crystal; space group; system; method; linear expansion coefficient α at 300 K from uMLIP molecular dynamics [×10⁻⁶ K⁻¹]
D022 ZrAl3; I4/mmm; temperature: 1200; PET-MAD, by classical dynamics at 300 K; 11.4